We ran r²SCAN+rVV10 on antipolar orthorhombic (Pbca) ZrO2 with Y on 6.25% of the cation sites and compensating vacancies on 1.56% of the O sites (clamped to the polar phase's (111) plane at -3% biaxial strain, in its own lowest orientation, one quasi-random Zr30Y2O63 cell) and found that its effective coordination number of Y is 6.4, its mean bond length of Y is 2.229 Å, its effective coordination number of Zr is 6.7, its mean bond length of Zr is 2.125 Å, its effective coordination number of O is 3.4 and its mean bond length of O is 2.128 Å.